Computed values

surface-hydroxylated α-Al₂O₃(0001) with bridge-bonded OH at an areal density of 15.3 nm⁻², band of the O-H stretch of hydrogen-bonded OH bonded to two Al and Hf (2 modes per cell) at the reacting site before the step O-H* + O-Hf(OH)3* → (O)2Hf(OH)2* + H2O (earlier: HfCl4 binds at O-H and loses Cl as HCl, then H2O replaces the grafted group's Cl with OH, releasing HCl (three times)), cell area 1.4 nm² / rev-vdW-DF2 (remark: not checked against measurements) / absolute IR intensity A per cell (E-field perpendicular to the surface) 3.3 km/mol
zinc-blende ZnS (F-43m), As on Zn's site / r2SCAN with HSE06 band edges (remark: such peaks were too low in GaN) / PL peak position for radiative hole capture by the 0 charge state 1.14 eV
non-crystalline Ga-Zn oxide of metal composition Ga:Zn = 2:1, O atom (neighbours Ga at 1.81 Å (which has 4 O), Zn at 1.84 Å (4 O), Zn at 1.95 Å (4 O)), pristine, quenched model 5, 1 eV broadening, energies calibrated against the measured ZnO peak / r2SCAN with half a core hole (remark: not checked against measurements; a learned potential made the glass) / X-ray absorption cross-section σ at O K-edge peak 1 of 3 1.30 Mb / maximum cross-section σ_max of O K-edge absorption peak 2 of 3 0.61 Mb / O K-edge absorption cross section at the 3rd of 3 peaks 0.52 Mb
amorphous In-Ga-Zn oxide (In:Ga:Zn = 2:1:2), In atom (with a share of the trapped electrons; neighbours O at 2.11, 2.18 and 2.25 Å; nearest metal In at 2.89 Å; 4.06 Å from the defect) at interstitial H (charge -1; as a hydroxyl; nearest metals Zn at 2.4 Å, In at 2.5 Å, Zn at 2.7 Å, In at 2.9 Å and In at 3.0 Å) / r2SCAN ΔSCF (remark: not checked against measurements; a learned potential made the glass; it may ionize in a larger cell; metals trap two of the electrons, and in HSE06 such forms are almost never as stable as charge +1; without the cell's charged background, about 0.2 eV higher per unit of positive charge) / In 3d XPS binding energy shift vs. the mean over In atoms in the defect-free film -0.49 eV
wurtzite GaN (P63mc), Be on Ga's site next to Mg on Ga's site, net spin 1 μB at charge +1 and 0 μB at charge 0 / r²SCAN (remark: one charge is never the lowest (negative U); the spin is unsure; one charge would lose its carrier to a band; such values missed their lab check) / effective phonon frequency ħΩ for charge state +1 in the +1/0 configuration coordinate diagram 48 meV / Franck–Condon shift dFC in charge state 0, from the geometry of charge state +1 1.05 eV / SHR in charge state 0, from the geometry of charge state +1 24 / effective phonon frequency ħΩ for charge state 0 in the +1/0 configuration coordinate diagram 41 meV / photoluminescence linewidth at 0 K for recombination of a conduction-band electron with the defect in charge state +1 0.56 eV
HfC (hafnium carbide) (Fm3̄m), zinc diffusion by exchange with a vacancy, replacing hafnium, with a hafnium-site vacancy as its partner / r²SCAN (remark: this method missed its lab check) / diffusion activation energy at constant vacancy concentration 2.82 eV
NH₂ adsorbed on Mo(321) with an I precoverage of 6.3 nm⁻², surface cell area 1.11 nm² / r2SCAN+rVV10//rev-vdW-DF2 (remark: the same calculation in rev-vdW-DF2 missed its lab check on clean surfaces) / energy of formation from NH₃(g) and H₂(g) -1.24 eV / change in adsorption energy relative to the clean surface (positive = weaker binding) 0.63 eV
the gas-phase ligand exchange WH2Cp2 + TiCl4 → WHCp2Cl + TiHCl3 / transition-state theory with Eckart tunneling on ωB97M-V//ωB97X-D3(BJ) (remark: not checked against measurements) / common logarithm of the high-pressure limiting rate coefficient in cm³ molecule⁻¹ s⁻¹ at 100 °C -27.7 / common logarithm of the high-pressure limiting rate coefficient in cm³ molecule⁻¹ s⁻¹ at 200 °C -25.1 / common logarithm of the high-pressure limiting rate coefficient in cm³ molecule⁻¹ s⁻¹ at 300 °C -23.4 / common logarithm of the high-pressure limiting rate coefficient in cm³ molecule⁻¹ s⁻¹ at 400 °C -22.2
Ta₄N₅ (I4/m), interstitial hydrogen, at 1 bar H₂, assuming no compound formation / RPBE on rescaled r2SCAN geometries (remark: not checked against measurements) / log₁₀ solubility of H (H/host atomic ratio) at 100 °C -23.6 / log₁₀ solubility of H (H/host atomic ratio) at 400 °C -14.8 / log₁₀ solubility of H (H/host atomic ratio) at 800 °C -10.7
gaseous Co(CO)(NO)(py), name: carbonyl(nitrosyl)(pyridine)cobalt / ωB97M-V//ωB97X-D3(BJ) (remark: spin-contaminated) / C 2p character of the excess-electron orbital in the relaxed anion 68 % / N 2p character of the excess-electron orbital in the relaxed anion 22 % / Co 3d character of the excess-electron orbital in the relaxed anion 5 % / weight of the relaxed anion's excess-electron orbital outside the span of the occupied free-atom shells 4 % / √⟨r²⟩ of the excess-electron orbital at the anion's equilibrium structure 2.1 Å
reaction Ni(CO)4* → Ni(CO)3* + CO* on Ni-terminated δ-Ni2Si(100) (axes b < a < c) precovered with 4.8 I per nm², surface cell area 1.05 nm² / RPBE//rev-vdW-DF2 (remark: the layer rearranges into a higher form than its reference, and a lower one may exist; it may split as it lands; the saddle has no imaginary mode on a rigid slab; the reactant is unbound in this method, so this means little) / forward barrier Ea,fwd, referenced to the adsorbed reactant 0.02 eV
amorphous In2O3, reaction In-O + H2 → In-H + H-O of one molecule with one In-O bond, at one 2.05 Å bond picked for a low product, with the attacked In bonded to 5 O, and the leaving O to 3 In at angles of 100° and 141° to the bond / rev-vdW-DF2 on r2SCAN+rVV10 geometries (remark: barely checked against measurements; a learned potential made the glass; probably about 0.2 eV too low, to judge by coupled cluster on molecules; the search is unsure in glasses with a metal; reducing the cations instead may be far more favourable; the attacked bond doesn't fully break) / relative TS energy ΔETS (w.r.t. the gas-phase reactant and guest-free glass) 0.92 eV / activation energy relative to the molecule's lowest-energy state next to the bond 0.10 eV
OH-modified Si(111) with one Si–OH bond at every surface Si atom, band of the Si-O stretch of OH bonded to Si (5 modes per cell) at the reacting site before the step O-H* + SiMe3(NMe2) → O-SiMe3* + HNMe2, cell area 1.2 nm² / rev-vdW-DF2 (remark: an idealized termination) / average bond length for the stretching mode 1.688 Å
interstitially dissolved S in the subsurface region of Ti₅Si₃(0001) terminated by Si and Ti, 2.1 S atoms/nm², lowest-energy site within 2.15 Å below the surface / rev-vdW-DF2 / vertical offset of S above the highest atoms of the clean substrate -1.23 Å / nearest-neighbor S–Ti distance 2.32 Å / q_Bader(S) -1.44 e
m-zirconia, defect pair of a magnesium substitutional on zirconium and a carbon substitutional on oxygen, charge -2, on the O site with 3 Zr at 2.05 to 2.16 Å, atom: Mg with 6 O at 2.03 to 2.32 Å, part of the defect / PBEsol ΔSCF on r2SCAN geometries (remark: such values missed their lab check, which had only other elements; the frozen core may make Mg's shifts 10 to 20% too large) / Mg 2p core-level shift with respect to Mg_Zr in the -2 charge state 0.11 eV
non-crystalline In-Ga oxide of metal composition In:Ga = 1:1, O atom (neighbours Ga at 1.90 Å (which has 4 O), Ga at 1.94 Å (4 O), Ga at 2.03 Å (6 O), In at 2.38 Å (6 O); 3.9 Å from the defect) at an O vacancy (charge +2; the missing O was bonded to 3 Ga; nearest metals Ga at 2.2 Å, Ga at 2.2 Å, Ga at 2.8 Å, Ga at 2.9 Å and Ga at 3.5 Å), convolved with a 1 eV broadening function, energies calibrated on the observed peak of ZnO / r2SCAN with half a core hole (remark: such values missed their lab check; a learned potential made the glass) / O K-edge onset energy (σ = 0.25 Mb) 532.97 eV / E_centroid (O K-edge XAS, 528–548 eV) 538.95 eV / O K-edge XANES peak energy (peak 1 of 2) 535.3 eV / hν at the 2nd of 2 O K-edge absorption maxima 539.1 eV
the reaction SiHBr2* → SiHBr* + Br* on W(110) / r2SCAN+rVV10//rev-vdW-DF2 (remark: the same calculation in rev-vdW-DF2 missed its lab check) / forward barrier Ea,fwd, referenced to the adsorbed reactant 0.00 eV
4H-SiC (P63mc), Nb on Si's site, 4H polytype, charge 0, spin 1/2, on the quasi-cubic site of Si, about C1 symmetry, nucleus: Si with 4 C at 1.86 to 1.90 Å, 3.22 Å from the atom with the most spin / r2SCAN on HSE06 geometries (remark: not fully relaxed; the isotropic part lacks core polarization) / ²⁹Si isotropic hf coupling (Axx + Ayy + Azz)/3 -38.4 MHz / anisotropic part b of the silicon-29 hyperfine interaction (where A∥ = a + 2b) -1.64 MHz
initially bare Co(0001), after adsorbing 4.8 Cl per nm², 0.63 nm² cell / r2SCAN+rVV10 (remark: from a provisional projection) / mean Cl-Co ICOHP (added Cl bonded to 3 Co, in an hcp hollow) -1.53 eV / mean Cl-Co bond order ICOBI (added Cl bonded to 3 Co, in an hcp hollow) 0.22
NH₃-induced Si–Si bond scission in the silicon model cluster Si(SiH₃)₂(OH)–SiH₃ in the aqueous phase, 3 extra explicit H2O, [etchant] = 1 M, second alternative to the lowest path found, associative / ωB97M-V/C-PCM//B3LYP-D4 (remark: this method missed its lab check; rough, as a constrained structure stands in for a saddle) / effective activation Gibbs energy at 25 °C (maximum rise above the lowest preceding minimum, reactants included) 131.7 kJ/mol
non-crystalline In-Ga oxide of metal composition In:Ga = 1:2, O atom (of a hydroxyl; neighbours Ga at 1.92 Å (which has 4 O), Ga at 2.13 Å (5 O), In at 2.42 Å (6 O); H at 0.991 Å; 0.99 Å from the defect) at interstitial H (charge -1; as a hydroxyl; nearest metals Ga at 2.4 Å, Ga at 2.5 Å, Ga at 2.6 Å, Ga at 2.6 Å and In at 2.8 Å) / r2SCAN ΔSCF (remark: a learned potential made the glass; metals trap two of the electrons, and in HSE06 such forms are almost never as stable as charge +1; includes a lasting rearrangement of the glass; without the cell's charged background, about 0.2 eV higher per unit of positive charge) / O 1s XPS binding energy shift vs. the mean over O atoms in the defect-free film 0.46 eV
an intermediate of the gas-phase ligand exchange MoH(O)2Br + BH3 → MoH2(O)2 + BH2Br, singlet, with both the old and the new bonds / PW6B95-D3(BJ)//ωB97X-D3(BJ) (remark: not checked against measurements) / relative enthalpy ΔH at 298 K (isolated reactants taken as zero) -87.6 kJ/mol
OsAl (Pm3̄m), tin diffusion by exchange with a vacancy, substitutional on the Al site, paired with an Al vacancy, chemical potentials limited by the elemental phases or spontaneous vacancy formation, competing compounds neglected / PBEsol on r2SCAN geometries (remark: the same calculation in r2SCAN missed its lab check; an upper bound; diffusion in real samples may be far faster) / activation energy of diffusion with equilibrium vacancies, Os-rich 5.93 eV / activation energy of diffusion with equilibrium vacancies, Al-rich 6.63 eV
zinc-blende Si₀.₅Ge₀.₅, defect pair of interstitial fluorine and a tin substitutional on germanium, an ordered alloy, charge +1, C1 but nearly Cs symmetry, local vibrational mode: the 3rd highest of 5 found about its light atoms, mostly of atoms other than the defect's F / PBEsol at r2SCAN's lattice (remark: the defect has a further local mode, which wasn't calculated) / harmonic frequency calculated in the 64-atom host supercell with one k-point 418 cm-1
SiCl₂F₂ + HF → SiClF₃ + HCl (gas-phase protonolysis) / CCSD(T)//ωB97X-D3(BJ) / ΔrH(298 K) -59.1 kJ/mol
α-cristobalite SiO₂(101) surface with 4.9 single silanol groups per nm², band of the Hf-O stretch of OH bonded to Hf (the 3rd highest in wavenumber of 3 such; 2 modes per cell) at the reacting site after the step O-HfCl(OH)2* + H2O → O-Hf(OH)3* + HCl (earlier: HfCl4 binds at O-H and loses Cl as HCl, then H2O replaces the grafted group's Cl with OH, releasing HCl (twice)), cell area 1.6 nm² / rev-vdW-DF2 (remark: not checked against measurements; the product may have lower forms; less sure, as it couples to atoms that were held) / absolute IR intensity A per cell (E-field perpendicular to the surface) 8.2 km/mol
a-In–Ga–Zn–O with cation ratio In:Ga:Zn = 1:4:1, O atom (bonded to 1 Ga and 2 Zn; 2.91 Å from the defect) at interstitial H (charge +1; as a hydroxyl; nearest metals Ga at 2.3 Å, Zn at 2.3 Å, Ga at 2.4 Å, Ga at 2.5 Å and In at 2.8 Å) / r²SCAN (remark: not checked against measurements; a learned potential made the glass; without the cell's charged background, about 0.2 eV higher per unit of positive charge; with the core hole its sign may differ) / initial-state ΔBE(O 1s) vs. the O mean in the defect-free film -0.25 eV / O 1s binding energy shift without final-state effects, relative to the same atom in the absence of the defect 0.19 eV
non-crystalline Ga-Zn oxide of metal composition Ga:Zn = 1:2, Zn atom (bonded to 4 O; to 5 O without the defect; 3.98 Å from the defect) at an O vacancy holding two H (charge 0; as two H on metals; the missing O was bonded to 1 Ga and 3 Zn; nearest metals Zn at 2.0 Å, Ga at 2.2 Å, Zn at 2.3 Å, Zn at 2.3 Å and Ga at 3.3 Å) / LAK on r2SCAN geometries (remark: such values missed their lab check; a learned potential made the glass) / nuclear quadrupole coupling constant C_Q of ⁶⁷Zn 19.0 MHz
Si-substituted BP (F-43m, B-site dopant fraction 6.25%, dopant concentration 2.7×10²¹ cm⁻³), periodic dopants in the neutral charge state, lattice vectors of the r2SCAN-relaxed undoped host, spin-orbit effects omitted / TASK on r2SCAN geometries (remark: not checked against measurements) / change in VBM energy due to doping, with the host atom cores as reference -0.087 eV / remaining spectral weight at the top of the valence band 99 % / proportion of the VBM wavefunction residing on Si 2.5 % / host-core-aligned shift of the conduction band minimum (CBM) with doping -0.216 eV / retained spectral weight at the conduction band minimum (CBM) 99 % / Si share of the CB edge 5.5 %
HfO₂ (hafnium oxide) (Pca2₁), defect pair of a titanium substitutional on hafnium and a silicon substitutional on hafnium, charge 0, C1 symmetry, local vibrational mode: the only one, mostly of atoms other than the defect's Si / HSE06 at r2SCAN's lattice (remark: its lab check passed, but had no case like this; may lie within the host's longitudinal optical band) / harmonic frequency 823 cm-1
amorphous form of InGaZnO₄, 15 O atoms (those within 4 Å of the defect) at an O vacancy holding one H (charge -1; as H on metal; the missing O was bonded to 1 In, 1 Ga and 1 Zn; nearest metals Ga at 1.7 Å, Zn at 1.7 Å, In at 2.4 Å, Ga at 2.6 Å and In at 2.9 Å) / r²SCAN (remark: not checked against measurements; a learned potential made the glass; it may ionize in a larger cell; metals trap two of the electrons, and in HSE06 such forms are almost never as stable as charge +1; without the cell's charged background, about 0.2 eV higher per unit of positive charge) / average initial-state O 1s BE shift vs. the same atoms in the defect-free cell -0.19 eV
triply charged cation [Ce(HSO₄)(H₂O)₇]³⁺ in water, dodecahedral, singlet, ligand bound by 1 sulfuryl O, protonated at sulfuryl O; ligand, in any protonation state: sulfate / ωB97M-V/SMD//B3LYP-D4 with 12 explicit outer waters / total IAO charge on the outer water molecules 1.02 e